First-principles data

1. In2Ta3Se6 in P-6m2: r2SCAN+rVV10 mass per unit volume 8.35 g/cm³, E_hull (compound itself excluded from the hull) 17 meV per atom, E_coh 5.01 eV per atom, electronic DOS g(E_F) 0.29 per eV per atom
2. Ge₇IrTe₁₆ in I4̄: r2SCAN+rVV10 mass per unit volume 5.89 g/cm³, E_coh 3.15 eV per atom, electronic DOS g(E_F) 0.268 per eV per atom
3. SrPbO2 in P21/m: r2SCAN mass per unit volume 6.59 g/cm³, E_hull (compound itself excluded from the hull) 20 meV per atom, E_coh 4.67 eV per atom
4. HfVB₄ in P6/mmm: r2SCAN mass per unit volume 8.55 g/cm³, E_hull (compound itself excluded from the hull) 41 meV per atom, E_coh 6.85 eV per atom, electronic DOS g(E_F) 0.30 per eV per atom
5. ScTiSn in P4/nmm: r2SCAN mass per unit volume 5.41 g/cm³, E_hull (compound itself excluded from the hull) -7 meV per atom, E_coh 4.58 eV per atom, electronic DOS g(E_F) 0.63 per eV per atom
6. Cu3Si2 in R-3m: r2SCAN mass per unit volume 6.72 g/cm³, E_hull (compound itself excluded from the hull) 187 meV per atom, E_coh 4.08 eV per atom, electronic DOS g(E_F) 0.26 per eV per atom
7. CuGa₅O₈ in F4̄3m: r2SCAN mass per unit volume 6.22 g/cm³, E_hull (compound itself excluded from the hull) 82 meV per atom, E_coh 4.76 eV per atom, electronic DOS g(E_F) 0.21 per eV per atom
8. CdAs₂O₆ in P3̄1m: r2SCAN mass per unit volume 5.95 g/cm³, E_hull (compound itself excluded from the hull) -77 meV per atom, E_coh 4.02 eV per atom
9. Ir₃Ge₄ in Pnma: r2SCAN mass per unit volume 12.89 g/cm³, E_hull (compound itself excluded from the hull) 54 meV per atom, E_coh 5.56 eV per atom, electronic DOS g(E_F) 0.12 per eV per atom
10. NaPdH₂ in P4/mmm: r2SCAN mass per unit volume 5.06 g/cm³, E_hull (compound itself excluded from the hull) -10 meV per atom, E_coh 2.77 eV per atom, electronic DOS g(E_F) 0.13 per eV per atom
11. CaPt in Cmcm: r2SCAN mass per unit volume 8.58 g/cm³, E_hull (compound itself excluded from the hull) 33 meV per atom, E_coh 4.82 eV per atom, electronic DOS g(E_F) 0.13 per eV per atom
12. Sc₃SiC in Pm3̄m: r2SCAN mass per unit volume 3.37 g/cm³, E_hull (compound itself excluded from the hull) -44 meV per atom, E_coh 5.65 eV per atom, electronic DOS g(E_F) 0.47 per eV per atom
13. Ag₈RuSb₇S₈ in P1: r2SCAN+rVV10 mass per unit volume 5.74 g/cm³, E_hull (compound itself excluded from the hull) 198 meV per atom, E_coh 3.20 eV per atom
14. BaZn₂V₂O₈ in P3̄: r2SCAN+U mass per unit volume 3.80 g/cm³, E_hull (compound itself excluded from the hull) 1 meV per atom
15. NaVTeO₆ in P3̄1c: r2SCAN mass per unit volume 4.34 g/cm³, E_hull (compound itself excluded from the hull) 39 meV per atom, E_coh 4.56 eV per atom
16. Zn₂Sn₂SbP₃ in C2: r2SCAN mass per unit volume 4.92 g/cm³, E_hull (compound itself excluded from the hull) 34 meV per atom, E_coh 2.97 eV per atom